Relaxed structures from a DFT study of Zn on In's site beside a vacancy of Se in free-standing monolayer InSe

They can include metastable forms and reference structures, such as a clean host or a free molecule. Learned potentials proposed many of the starting structures, and made any amorphous part.

A slab (In71Se71Zn, charge +2, net moment 1 μB), relaxed in r2SCAN+rVV10:
143
Lattice="24.0428 0 0 -12.0214 20.8217 0 0 0 21" pbc="T T F"
Se -0.001 2.238 7.812
Se 4.064 2.302 7.782
Se 19.978 2.302 7.781
Se -2.014 5.839 7.784
Se 2.012 5.84 7.784
Se -0.001 9.278 7.841
Se -5.992 19.654 7.831
Se 5.991 19.655 7.83
Se 8.025 2.315 7.86
Se 12.021 2.317 7.87
Se 16.017 2.315 7.859
Se 6.021 5.792 7.855
Se 10.02 5.787 7.868
Se 14.021 5.787 7.867
Se 18.02 5.792 7.854
Se -4.013 9.263 7.858
Se 4.012 9.263 7.858
Se 8.013 9.255 7.862
Se 12.021 9.253 7.866
Se 16.028 9.255 7.862
Se -6.006 12.72 7.862
Se -2.007 12.728 7.862
Se 2.006 12.728 7.861
Se 6.005 12.72 7.862
Se 10.007 12.711 7.872
Se 14.035 12.711 7.872
Se -7.993 16.183 7.875
Se -4.002 16.187 7.854
Se -0.001 16.192 7.879
Se 4.001 16.187 7.854
Se 7.992 16.183 7.876
Se -10.042 19.683 7.914
Se -2.002 19.664 7.872
Se 2.001 19.664 7.872
Se 10.041 19.683 7.915
Se 12.021 16.182 7.955
In 2.018 3.479 8.888
In 22.024 3.479 8.888
In 4.042 -0.001 9.09
In 8.015 0 9.132
In 12.021 0.004 9.141
In 16.026 0 9.131
In 19.999 -0.001 9.089
In 6.034 3.482 9.116
In 10.024 3.478 9.143
In 14.018 3.478 9.143
In 18.008 3.482 9.116
In 12.021 6.944 9.148
In -0.001 6.966 9.079
In 4.026 6.957 9.115
In 8.027 6.95 9.142
In 16.014 6.95 9.142
In 20.015 6.956 9.115
In -2.009 10.421 9.131
In 2.007 10.421 9.131
In 6.018 10.413 9.143
In 10.017 10.394 9.149
In 14.025 10.394 9.149
In 18.023 10.413 9.144
In 12.021 13.822 9.146
In -8.003 13.862 9.146
In -4.008 13.881 9.143
In -0.001 13.874 9.14
In 4.007 13.881 9.143
In 8.002 13.861 9.146
In -2.009 17.348 9.139
In 2.008 17.348 9.139
In -9.976 17.351 9.13
In -5.984 17.354 9.135
In 5.982 17.354 9.135
In 9.976 17.351 9.13
In 0 0.008 9.288
In 2.389 3.682 11.655
In 21.653 3.682 11.655
Zn 12.021 20.348 11.825
In 4.014 0.006 11.87
In 12.021 0.003 11.929
In 20.027 0.007 11.869
In 6.057 3.486 11.913
In 10.024 3.478 11.93
In 14.017 3.478 11.93
In 17.985 3.486 11.912
In 12.021 6.944 11.936
In -0.001 6.951 11.862
In 4.04 6.972 11.912
In 8.029 6.951 11.93
In 16.013 6.951 11.93
In 20.001 6.972 11.912
In -2.002 10.415 11.916
In 2 10.415 11.916
In 6.018 10.413 11.931
In 10.016 10.395 11.936
In 14.025 10.395 11.936
In 18.023 10.413 11.931
In 12.021 13.824 11.933
In -8.004 13.865 11.933
In -4.008 13.881 11.93
In -0.001 13.872 11.927
In 4.006 13.881 11.93
In 8.002 13.864 11.933
In -2.01 17.348 11.928
In 2.009 17.348 11.928
In -9.98 17.355 11.935
In -5.988 17.363 11.921
In 5.986 17.363 11.921
In 9.979 17.355 11.935
In -4.018 20.818 11.917
In 4.016 20.818 11.917
Se 12.021 16.19 13.12
Se -10.076 19.732 13.089
Se 10.075 19.732 13.088
Se 3.976 2.326 13.177
Se 8.008 2.31 13.202
Se 12.021 2.314 13.206
Se 16.033 2.31 13.202
Se 20.066 2.327 13.177
Se -1.985 5.747 13.162
Se 1.984 5.747 13.162
Se 6.009 5.785 13.199
Se 10.016 5.784 13.212
Se 14.026 5.784 13.212
Se 18.033 5.785 13.198
Se -4 9.249 13.203
Se -0.001 9.224 13.18
Se 3.998 9.249 13.203
Se 8.009 9.252 13.218
Se 12.021 9.253 13.219
Se 16.033 9.252 13.218
Se -6.004 12.72 13.216
Se -2.004 12.716 13.203
Se 2.003 12.716 13.203
Se 6.002 12.72 13.216
Se 10.007 12.715 13.211
Se 14.035 12.715 13.211
Se -7.996 16.197 13.194
Se -4.01 16.195 13.212
Se -0.001 16.192 13.188
Se 4.008 16.195 13.211
Se 7.994 16.197 13.192
Se -6.038 19.682 13.195
Se -2.014 19.668 13.191
Se 2.012 19.668 13.191
Se 6.037 19.682 13.194

A slab (In71Se71Zn, net moment 1 μB), relaxed in r2SCAN+rVV10:
143
Lattice="24.0428 0 0 -12.0214 20.8217 0 0 0 21" pbc="T T F"
Se -0.001 2.216 7.759
Se -1.992 5.816 7.846
Se 1.991 5.816 7.847
Se -10.054 19.647 7.846
Se 10.051 19.647 7.847
Se 4.013 2.294 7.862
Se 8.004 2.314 7.898
Se 12.021 2.317 7.915
Se 16.037 2.314 7.899
Se 20.027 2.295 7.861
Se 6.007 5.777 7.88
Se 10.014 5.773 7.911
Se 14.027 5.772 7.911
Se 18.034 5.776 7.881
Se 8.01 9.241 7.9
Se 12.02 9.236 7.905
Se 16.031 9.241 7.899
Se -4.005 9.257 7.886
Se -0.001 9.289 7.853
Se 4.003 9.258 7.886
Se -6.012 12.719 7.891
Se -2.006 12.741 7.884
Se 2.005 12.741 7.884
Se 6.01 12.719 7.892
Se 10.014 12.704 7.893
Se 14.027 12.705 7.892
Se -8.015 16.181 7.878
Se -4.009 16.199 7.886
Se -0.001 16.207 7.888
Se 4.007 16.199 7.887
Se 8.013 16.181 7.879
Se 12.021 16.166 7.875
Se -6.009 19.655 7.857
Se -2.007 19.673 7.893
Se 2.005 19.673 7.893
Se 6.007 19.656 7.858
In -1.95 3.445 9
In 1.949 3.446 9.001
In -4.008 6.938 9.145
In 4.006 6.939 9.146
In -0.001 6.985 9.135
In 10.024 17.351 9.139
In 14.017 17.351 9.141
In -8.046 20.773 9.112
In 8.042 20.775 9.113
In 5.993 3.466 9.162
In 10.006 3.46 9.187
In 14.035 3.46 9.188
In 18.048 3.465 9.163
In 8.005 6.929 9.175
In 12.02 6.927 9.186
In 16.036 6.929 9.175
In -6.011 10.409 9.168
In -2.002 10.427 9.152
In 2 10.427 9.152
In 6.009 10.409 9.169
In 10.015 10.398 9.175
In 14.026 10.398 9.175
In -4.013 13.889 9.163
In -0.001 13.894 9.161
In 4.012 13.889 9.164
In 8.017 13.877 9.165
In 12.02 13.866 9.162
In 16.024 13.878 9.165
In -6.021 17.351 9.152
In -2.009 17.357 9.164
In 2.006 17.358 9.165
In 6.02 17.352 9.153
In -4.026 20.814 9.16
In -0.001 20.818 9.176
In 4.023 20.813 9.162
In 12.021 20.813 9.251
In -1.68 3.463 11.818
In 1.669 3.458 11.819
Zn 12.022 20.378 11.792
In 7.968 0 11.944
In 16.073 -0.002 11.946
In 5.894 3.462 11.945
In 18.146 3.46 11.946
In -3.985 6.916 11.929
In 3.983 6.916 11.929
In 0.001 7.008 11.918
In -2.004 10.434 11.937
In 2.002 10.434 11.938
In -4.019 13.899 11.947
In -0.001 13.901 11.946
In 4.017 13.899 11.948
In 12.02 13.86 11.946
In -6.036 17.375 11.939
In -2.014 17.366 11.949
In 2.012 17.366 11.95
In 6.036 17.374 11.94
In 10.036 17.352 11.929
In 14.006 17.353 11.931
In -8.114 20.807 11.888
In 8.112 20.807 11.889
In 12.02 0 11.96
In 9.98 3.456 11.974
In 14.061 3.455 11.975
In 7.992 6.919 11.961
In 12.02 6.919 11.971
In 16.049 6.919 11.961
In -6.004 10.402 11.953
In 6.002 10.403 11.954
In 10.012 10.392 11.96
In 14.029 10.392 11.96
In 8.019 13.881 11.951
In 16.022 13.882 11.95
Se 3.754 2.34 13.083
Se 20.286 2.34 13.087
Se -10.13 19.701 13.145
Se 10.129 19.701 13.145
Se 7.926 2.316 13.216
Se 12.02 2.317 13.23
Se 16.114 2.316 13.217
Se -1.949 5.741 13.155
Se 1.948 5.74 13.154
Se 5.968 5.767 13.228
Se 10.001 5.773 13.241
Se 14.04 5.773 13.241
Se 18.073 5.767 13.227
Se -3.986 9.234 13.207
Se 3.984 9.234 13.208
Se 8 9.236 13.23
Se 12.021 9.238 13.235
Se 16.041 9.237 13.23
Se -0.001 9.29 13.226
Se -6.011 12.721 13.222
Se -2.009 12.743 13.218
Se 2.007 12.743 13.218
Se 6.009 12.722 13.223
Se 10.014 12.709 13.227
Se 14.027 12.709 13.227
Se -8.03 16.203 13.215
Se -4.027 16.217 13.217
Se -0.001 16.215 13.221
Se 4.026 16.217 13.217
Se 8.03 16.203 13.215
Se 12.021 16.172 13.213
Se -6.084 19.698 13.199
Se -2.029 19.683 13.221
Se 2.026 19.683 13.222
Se 6.082 19.697 13.201

A slab (In71Se71Zn, net moment 1 μB), relaxed in r2SCAN+rVV10:
143
Lattice="24.0428 0 0 -12.0214 20.8217 0 0 0 21" pbc="T T F"
Se -0.001 2.218 7.756
Se -1.993 5.819 7.846
Se 1.991 5.819 7.846
Se -10.052 19.65 7.84
Se 10.05 19.65 7.84
Se 4.013 2.298 7.853
Se 8.003 2.318 7.902
Se 12.02 2.32 7.918
Se 16.037 2.318 7.902
Se 20.028 2.298 7.853
Se 6.008 5.78 7.882
Se 10.014 5.776 7.913
Se 14.026 5.776 7.913
Se 18.033 5.78 7.882
Se 8.009 9.243 7.902
Se 12.02 9.239 7.908
Se 16.031 9.243 7.902
Se -4.006 9.261 7.886
Se -0.001 9.293 7.857
Se 4.003 9.261 7.886
Se -6.011 12.721 7.894
Se -2.007 12.744 7.886
Se 2.004 12.744 7.886
Se 6.009 12.721 7.893
Se 10.013 12.705 7.892
Se 14.027 12.705 7.892
Se -8.014 16.182 7.874
Se -4.009 16.201 7.887
Se -0.001 16.21 7.891
Se 4.006 16.201 7.886
Se 8.011 16.182 7.873
Se 12.02 16.167 7.87
Se -6.008 19.658 7.855
Se -2.006 19.676 7.894
Se 2.004 19.676 7.893
Se 6.006 19.658 7.854
In -1.95 3.447 8.997
In 1.949 3.447 8.998
In -4.008 6.942 9.145
In 4.005 6.942 9.145
In -0.001 6.987 9.136
In 6.019 17.355 9.15
In 10.022 17.354 9.132
In 14.018 17.354 9.132
In -8.046 20.779 9.107
In 8.043 20.779 9.107
In 12.02 -0.001 9.177
In 5.989 3.468 9.162
In 10.006 3.463 9.191
In 14.034 3.463 9.19
In 18.052 3.468 9.162
In 8.005 6.931 9.177
In 12.02 6.929 9.188
In 16.035 6.931 9.177
In -6.01 10.411 9.171
In -2.003 10.43 9.154
In 2.001 10.43 9.154
In 6.008 10.411 9.17
In 10.014 10.4 9.177
In 14.026 10.4 9.177
In -4.014 13.892 9.165
In -0.001 13.897 9.163
In 4.011 13.892 9.164
In 8.017 13.88 9.163
In 12.02 13.868 9.159
In 16.023 13.88 9.164
In -6.022 17.355 9.15
In -2.009 17.361 9.166
In 2.006 17.361 9.165
In -4.026 20.815 9.161
In 4.024 20.815 9.16
In 12.02 20.814 9.246
In -1.681 3.467 11.816
In 1.674 3.464 11.816
Zn 12.02 20.377 11.788
In 7.968 0.001 11.945
In 16.072 0.001 11.945
In 5.888 3.464 11.945
In 18.151 3.464 11.945
In -3.987 6.922 11.929
In 3.984 6.922 11.929
In -0.001 7.01 11.919
In -2.005 10.437 11.94
In 2.003 10.437 11.94
In -4.019 13.903 11.949
In -0.001 13.903 11.949
In 4.016 13.903 11.949
In 8.019 13.883 11.949
In 12.02 13.863 11.943
In 16.021 13.884 11.949
In -6.038 17.377 11.938
In 6.035 17.377 11.937
In 10.033 17.353 11.922
In 14.007 17.354 11.922
In -8.114 20.81 11.884
In 8.111 20.81 11.883
In 12.02 0.003 11.961
In 9.98 3.459 11.977
In 14.06 3.459 11.976
In 7.992 6.921 11.963
In 12.02 6.922 11.974
In 16.048 6.921 11.963
In -6.004 10.405 11.956
In 6.001 10.405 11.956
In 10.011 10.395 11.962
In 14.029 10.395 11.962
In -2.015 17.369 11.951
In 2.012 17.369 11.95
Se 3.751 2.341 13.086
Se 20.288 2.34 13.087
Se -10.131 19.702 13.138
Se 10.128 19.702 13.138
Se 7.924 2.319 13.214
Se 12.02 2.318 13.232
Se 16.116 2.319 13.213
Se -1.951 5.743 13.155
Se 1.948 5.743 13.154
Se 5.967 5.77 13.228
Se 10.001 5.776 13.244
Se 14.039 5.776 13.244
Se 18.073 5.77 13.227
Se -3.986 9.237 13.211
Se 3.983 9.237 13.211
Se 7.999 9.239 13.232
Se 12.02 9.242 13.238
Se 16.041 9.239 13.232
Se -0.001 9.292 13.225
Se -6.012 12.725 13.223
Se -2.01 12.746 13.22
Se 2.007 12.746 13.22
Se 6.009 12.725 13.222
Se 10.014 12.713 13.227
Se 14.026 12.713 13.227
Se -8.033 16.206 13.211
Se -4.029 16.221 13.217
Se -0.001 16.218 13.223
Se 4.026 16.221 13.217
Se 8.029 16.206 13.211
Se 12.02 16.176 13.205
Se -6.087 19.7 13.198
Se -2.029 19.686 13.222
Se 2.026 19.686 13.222
Se 6.084 19.7 13.197

A slab (In71Se71Zn, charge +1), relaxed in r2SCAN+rVV10:
143
Lattice="24.0428 0 0 -12.0214 20.8217 0 0 0 21" pbc="T T F"
Se -0.002 2.213 7.808
Se 4.059 2.283 7.797
Se 19.98 2.284 7.795
Se -2.014 5.833 7.784
Se 2.012 5.833 7.785
Se -0.002 9.276 7.841
Se -6.004 19.651 7.844
Se 6.001 19.65 7.844
Se 8.024 2.307 7.863
Se 12.019 2.308 7.87
Se 16.015 2.307 7.862
Se 6.021 5.785 7.859
Se 10.021 5.78 7.873
Se 14.019 5.78 7.872
Se 18.019 5.785 7.858
Se -4.016 9.263 7.862
Se 4.013 9.262 7.863
Se 8.017 9.254 7.871
Se 12.02 9.252 7.877
Se 16.023 9.254 7.87
Se -6.015 12.726 7.872
Se -2.007 12.731 7.862
Se 2.004 12.73 7.862
Se 6.012 12.726 7.872
Se 10.016 12.72 7.873
Se 14.023 12.721 7.874
Se -8.017 16.191 7.86
Se -4.007 16.19 7.866
Se -0.001 16.194 7.866
Se 4.004 16.19 7.864
Se 8.015 16.19 7.861
Se 12.02 16.186 7.867
Se -10.057 19.665 7.854
Se -2.003 19.661 7.866
Se 2 19.66 7.865
Se 10.055 19.665 7.852
In 2.004 3.462 8.88
In 22.034 3.462 8.879
In 6.029 3.469 9.118
In 10.024 3.468 9.147
In 14.015 3.468 9.146
In 18.011 3.468 9.117
In 8.028 6.947 9.145
In 16.012 6.947 9.145
In -0.001 6.962 9.076
In 4.026 6.952 9.115
In 20.015 6.952 9.114
In -2.009 10.425 9.13
In 2.007 10.425 9.131
In 6.022 10.419 9.146
In 18.018 10.419 9.145
In -4.012 13.882 9.145
In -0.002 13.885 9.141
In 4.008 13.883 9.145
In 8.018 13.884 9.148
In 12.019 13.879 9.148
In 16.022 13.885 9.148
In -6.015 17.341 9.136
In -2.005 17.347 9.143
In 2.003 17.346 9.143
In 6.011 17.34 9.136
In -10.019 17.351 9.134
In 10.018 17.353 9.133
In -8.029 20.779 9.091
In -4.011 20.808 9.134
In -0.001 20.815 9.145
In 4.008 20.808 9.133
In 8.028 20.78 9.089
In 12.02 6.943 9.153
In 10.02 10.414 9.153
In 14.02 10.414 9.152
In 12.02 20.778 9.29
In 2.375 3.665 11.646
In 21.663 3.666 11.645
Zn 12.02 20.324 11.826
In 6.049 3.472 11.912
In 10.024 3.468 11.933
In 14.016 3.468 11.932
In 17.991 3.471 11.911
In -0.001 6.948 11.858
In 8.028 6.947 11.931
In 12.02 6.942 11.939
In 16.012 6.947 11.931
In 4.038 6.967 11.911
In 20.002 6.967 11.909
In -2.002 10.419 11.915
In 2 10.419 11.915
In 6.022 10.419 11.932
In 10.02 10.414 11.939
In 14.021 10.414 11.939
In 18.018 10.419 11.931
In -4.011 13.883 11.931
In -0.002 13.884 11.928
In 4.008 13.884 11.931
In 8.019 13.887 11.935
In 12.019 13.879 11.933
In 16.021 13.888 11.935
In -2.007 17.347 11.928
In 2.004 17.347 11.928
In 6.017 17.35 11.923
In -6.02 17.35 11.923
In 10.022 17.355 11.926
In 14.019 17.353 11.927
In -8.067 20.783 11.872
In -4.023 20.803 11.918
In -0.001 20.813 11.931
In 4.02 20.803 11.917
In 8.065 20.784 11.871
Se -10.098 19.715 13.147
Se 10.096 19.716 13.147
Se 3.965 2.309 13.159
Se 8.004 2.302 13.202
Se 12.02 2.306 13.212
Se 16.035 2.302 13.201
Se 20.075 2.31 13.159
Se -1.984 5.74 13.153
Se 1.982 5.74 13.154
Se 6.006 5.778 13.195
Se 10.015 5.777 13.214
Se 14.026 5.777 13.213
Se 18.035 5.777 13.194
Se -4 9.247 13.197
Se -0.001 9.221 13.176
Se 3.997 9.247 13.198
Se 8.011 9.251 13.214
Se 12.02 9.252 13.216
Se 16.029 9.251 13.214
Se -6.013 12.725 13.209
Se -2.003 12.716 13.204
Se 2 12.717 13.203
Se 6.01 12.725 13.21
Se 10.016 12.725 13.215
Se 14.024 12.725 13.213
Se -8.022 16.206 13.209
Se -4.015 16.198 13.204
Se -0.001 16.193 13.206
Se 4.012 16.198 13.205
Se 8.02 16.206 13.207
Se 12.02 16.195 13.205
Se -6.052 19.679 13.183
Se -2.016 19.665 13.202
Se 2.013 19.665 13.201
Se 6.05 19.68 13.181

A slab (In71Se71Zn, charge +2, net moment 1 μB), relaxed in HSE06:
143
Lattice="24.2335 0 0 -12.1167 20.9868 0 0 0 21" pbc="T T F"
Se 0.001 2.271 7.85
Se 4.1 2.32 7.794
Se 20.134 2.321 7.79
Se -2.031 5.889 7.795
Se 2.032 5.889 7.795
Se 8.092 2.333 7.879
Se 12.116 2.332 7.884
Se 16.14 2.333 7.876
Se 6.072 5.839 7.872
Se 10.102 5.831 7.886
Se 14.131 5.832 7.885
Se 18.161 5.839 7.87
Se -4.044 9.34 7.877
Se 4.044 9.339 7.877
Se 8.078 9.328 7.884
Se 12.117 9.326 7.89
Se 16.155 9.329 7.884
Se 0 9.352 7.86
Se -6.052 12.823 7.884
Se -2.02 12.832 7.881
Se 2.019 12.832 7.88
Se 6.051 12.822 7.881
Se 10.088 12.81 7.884
Se 14.148 12.811 7.885
Se -8.051 16.309 7.897
Se -4.027 16.318 7.877
Se -0.001 16.322 7.884
Se 4.026 16.317 7.873
Se 8.051 16.308 7.9
Se -10.109 19.835 7.927
Se -6.035 19.812 7.856
Se -2.014 19.819 7.882
Se 2.012 19.819 7.88
Se 6.034 19.813 7.853
Se 10.112 19.837 7.928
Se 12.119 16.308 7.997
In 2.05 3.517 8.879
In 22.184 3.517 8.877
In 4.081 0.003 9.089
In 8.093 -0.001 9.131
In 12.116 0.002 9.141
In 16.139 0 9.127
In 20.151 0.005 9.084
In 6.087 3.511 9.111
In 10.11 3.504 9.142
In 14.123 3.504 9.14
In 18.146 3.511 9.107
In 0 7.022 9.07
In 4.063 7.014 9.11
In 8.095 7.003 9.14
In 12.117 6.996 9.147
In 16.138 7.003 9.139
In 20.171 7.014 9.109
In -2.023 10.508 9.129
In 2.023 10.508 9.129
In 6.066 10.496 9.141
In 10.097 10.476 9.148
In 14.137 10.477 9.148
In 18.167 10.497 9.142
In 12.118 13.915 9.144
In -4.034 13.993 9.143
In 0 13.995 9.139
In 4.034 13.993 9.141
In 8.066 13.962 9.143
In 16.167 13.966 9.145
In -10.043 17.49 9.121
In -6.021 17.491 9.135
In -2.013 17.489 9.14
In 2.012 17.489 9.138
In 6.018 17.493 9.131
In 10.048 17.489 9.115
In 0.003 -0.001 9.266
In 2.449 3.736 11.654
In 21.784 3.737 11.651
Zn 12.123 20.494 11.836
In 4.052 0.01 11.882
In 12.116 0.002 11.942
In 20.178 0.014 11.877
In 6.121 3.515 11.923
In 10.112 3.505 11.942
In 14.12 3.506 11.941
In 18.111 3.516 11.92
In 0 7.005 11.868
In 4.082 7.038 11.922
In 8.098 7.005 11.942
In 12.116 6.997 11.949
In 16.134 7.006 11.94
In 20.151 7.039 11.921
In -2.017 10.501 11.928
In 2.017 10.501 11.928
In 6.068 10.497 11.943
In 18.165 10.498 11.943
In 12.118 13.913 11.944
In -4.034 13.993 11.944
In 0 13.993 11.94
In 4.034 13.992 11.942
In 8.066 13.961 11.942
In 16.167 13.966 11.945
In -6.025 17.5 11.935
In -2.014 17.49 11.941
In 2.013 17.49 11.94
In 6.021 17.502 11.931
In -4.033 20.983 11.93
In 4.032 20.983 11.927
In 10.097 10.476 11.95
In 14.136 10.477 11.95
In -10.04 17.489 11.953
In 10.046 17.488 11.953
Se -2.01 5.803 13.148
Se 2.01 5.804 13.149
Se 12.118 16.315 13.081
Se -10.136 19.871 13.09
Se 10.138 19.874 13.078
Se 8.081 2.329 13.194
Se 12.117 2.331 13.204
Se 16.153 2.33 13.191
Se 4.021 2.351 13.167
Se 20.212 2.351 13.164
Se 6.06 5.833 13.187
Se 10.097 5.829 13.206
Se 14.136 5.829 13.205
Se 18.173 5.833 13.185
Se -4.033 9.328 13.193
Se 0 9.294 13.167
Se 4.033 9.329 13.194
Se 8.074 9.325 13.208
Se 12.117 9.325 13.21
Se 16.159 9.325 13.208
Se -6.05 12.822 13.207
Se -2.017 12.817 13.196
Se 2.017 12.818 13.195
Se 6.049 12.822 13.206
Se 10.087 12.814 13.209
Se 14.147 12.814 13.21
Se -8.05 16.318 13.183
Se -4.034 16.325 13.203
Se 0 16.322 13.196
Se 4.033 16.325 13.201
Se 8.05 16.318 13.172
Se -6.079 19.841 13.18
Se -2.024 19.824 13.194
Se 2.024 19.824 13.192
Se 6.078 19.842 13.177

A slab (In71Se71Zn, charge +2, net moment 1 μB), relaxed in HSE06:
143
Lattice="24.2335 0 0 -12.1167 20.9868 0 0 0 21" pbc="T T F"
Se 0.004 2.266 7.843
Se 4.097 2.31 7.801
Se 20.136 2.324 7.788
Se -2.032 5.887 7.792
Se 2.03 5.89 7.788
Se 8.089 2.329 7.871
Se 12.114 2.331 7.873
Se 16.139 2.336 7.868
Se 6.069 5.833 7.865
Se 10.1 5.828 7.874
Se 14.13 5.83 7.873
Se 18.16 5.839 7.863
Se -4.047 9.341 7.866
Se 4.041 9.335 7.867
Se 8.077 9.324 7.874
Se 12.119 9.323 7.878
Se 16.154 9.329 7.873
Se -0.003 9.351 7.85
Se -6.06 12.829 7.88
Se -2.023 12.832 7.868
Se 2.017 12.832 7.871
Se 6.044 12.816 7.865
Se 10.097 12.806 7.872
Se 14.15 12.813 7.868
Se -8.06 16.315 7.861
Se -4.035 16.321 7.873
Se -0.007 16.323 7.871
Se 4.016 16.316 7.859
Se -10.11 19.833 7.858
Se -6.046 19.811 7.863
Se -2.019 19.82 7.872
Se 2.008 19.82 7.871
Se 6.033 19.822 7.85
Se 8.05 16.307 7.977
Se 12.144 16.307 7.996
Se 10.128 19.854 7.962
In 2.049 3.517 8.873
In 22.194 3.514 8.875
In 12.108 0.002 9.132
In 16.127 0.007 9.121
In 20.147 0.017 9.086
In 6.085 3.503 9.108
In 10.105 3.5 9.132
In 14.118 3.505 9.13
In 18.144 3.514 9.103
In 0 7.022 9.064
In 4.061 7.01 9.103
In 8.093 6.996 9.13
In 12.115 6.993 9.135
In 16.135 7.005 9.128
In 20.17 7.017 9.101
In -2.027 10.51 9.118
In 2.02 10.506 9.118
In 6.062 10.487 9.13
In 10.1 10.468 9.136
In 14.138 10.483 9.136
In 18.164 10.502 9.13
In 8.067 13.914 9.137
In 12.129 13.909 9.14
In -8.074 13.991 9.136
In -4.038 13.995 9.133
In -0.007 13.996 9.128
In 4.03 13.991 9.131
In -10.015 17.524 9.133
In -6.043 17.483 9.13
In -2.021 17.491 9.131
In 2 17.49 9.129
In 5.979 17.511 9.128
In 10.091 17.496 9.077
In -8.067 20.969 9.09
In -4.032 20.982 9.126
In 0.068 0.003 9.283
In 2.444 3.729 11.649
In 21.789 3.739 11.649
Zn 12.195 20.501 11.836
In 12.108 0 11.933
In 16.139 0.002 11.921
In 20.178 0.024 11.879
In 6.115 3.506 11.92
In 10.107 3.501 11.933
In 14.115 3.505 11.931
In 18.112 3.517 11.916
In 0.001 7.004 11.863
In 4.077 7.031 11.916
In 8.094 6.997 11.932
In 12.114 6.992 11.937
In 16.133 7.006 11.93
In 20.151 7.041 11.914
In -2.019 10.503 11.917
In 2.013 10.499 11.917
In 6.063 10.488 11.932
In 10.099 10.467 11.939
In 14.138 10.482 11.939
In 18.163 10.502 11.931
In 8.067 13.914 11.933
In 12.129 13.907 11.936
In -8.073 13.989 11.938
In -4.037 13.994 11.934
In -0.006 13.994 11.929
In 4.029 13.99 11.932
In -10.011 17.514 11.938
In -6.045 17.491 11.933
In -2.021 17.491 11.932
In 2.001 17.49 11.931
In 5.983 17.519 11.925
In -8.099 20.973 11.889
In -4.042 20.978 11.925
In 10.091 17.493 11.997
Se 10.16 19.886 13.048
Se -2.011 5.806 13.146
Se 2.006 5.8 13.146
Se 8.047 16.312 13.091
Se 12.144 16.308 13.082
Se 4.015 2.342 13.159
Se 8.079 2.326 13.19
Se 12.115 2.329 13.195
Se 16.15 2.332 13.186
Se 20.214 2.355 13.167
Se 6.058 5.829 13.18
Se 10.096 5.827 13.196
Se 14.134 5.828 13.195
Se 18.171 5.834 13.178
Se -4.035 9.331 13.184
Se -0.002 9.296 13.158
Se 4.029 9.325 13.184
Se 8.072 9.322 13.195
Se 12.119 9.322 13.197
Se 16.158 9.325 13.195
Se -6.056 12.825 13.192
Se -2.018 12.817 13.187
Se 2.014 12.818 13.183
Se 6.041 12.814 13.203
Se 10.095 12.806 13.204
Se 14.151 12.813 13.209
Se -8.056 16.319 13.213
Se -4.037 16.325 13.192
Se -0.005 16.321 13.19
Se 4.022 16.321 13.2
Se -6.085 19.837 13.171
Se -2.027 19.822 13.189
Se 2.02 19.822 13.185
Se 6.076 19.848 13.173
Se -10.13 19.861 13.17
